First-principles data

We ran MACE-MPA-0 (machine-learned potential) on neutral C_i in Cu3Au-type PtNi3 (Ni-rich case, periodic cell with 32 atoms) and found that its E_f is 0.61 eV.